We ran r2SCAN meta-GGA on Ti substituting for Ru at the Σ3 (112)[1-10] symmetric tilt grain boundary in RuAl with the CsCl structure (substituting on the most compressed Ru site, one solute atom per 0.87 nm²) (remark: not checked against measurements; the host has moments that may be an artifact) and found that its solute binding energy relative to a substitutional site in bulk RuAl, negative if bound is 0.05 eV.